Formula & Space group & Functional & Magnetic moment [μB per atom] \\
\hline
rhombohedral TaB$_2$PO$_8$ & R3 & r²SCAN+rVV10 & 0.00 \\
Mg2TaN3 & C2/m & r2SCAN meta-GGA & 0.00 \\